Computed values

ruthenium (Ru) [Fm-3m], uniaxial tension along [100] superimposed on a constant hydrostatic pressure of 4 GPa, other stress components relaxed, stress and strain relative to the hydrostatic state by r2SCAN (remark: past the first instability in r2SCAN) => volume change at 22.5% tensile strain 10.5 %, volume change at 25% tensile strain 11.6 %, volume change at 27.5% tensile strain 12.8 %, volume change at 30% tensile strain 14.0 %, volume change at 32.5% tensile strain 15.1 %
cobalt (Co) [P6_3/mmc], relaxed [0001] tensile loading at a fixed hydrostatic pressure of −2 GPa, stress and strain measured from equilibrium at that pressure by PBEsol (remark: past the first instability in PBEsol) => volume change at 12.5% tensile strain 8.3 %, volume change at 15% tensile strain 10.1 %, volume change at 17.5% tensile strain 12.0 %, volume change at 20% tensile strain 13.8 %, volume change at 22.5% tensile strain 15.6 %, volume change at 25% tensile strain 17.5 %
silicon carbide (SiC) [P6_3mc], hexagonal wurtzite, shear plane (10-10), shear direction [-12-10], cell otherwise free to deform by r2SCAN => relative volume change at 1.4% shear strain 0.0 %, relative volume change at 3.5% shear strain 0.0 %, relative volume change at 7% shear strain 0.0 %, relative volume change at 10.5% shear strain 0.0 %, relative volume change at 14% shear strain 0.0 %, relative volume change at 17.5% shear strain -0.1 %
scandium nitride (ScN) [Fm-3m], tensile loading in the [110] direction, uniaxial stress state by r2SCAN (remark: past the first instability in r2SCAN) => volume change at 37.5% tensile strain 31.3 %
aluminum nitride (AlN) [F-43m], under (111)[1-10] shear, all other stress components relaxed by r2SCAN => relative volume change at 35% shear strain -6.6 %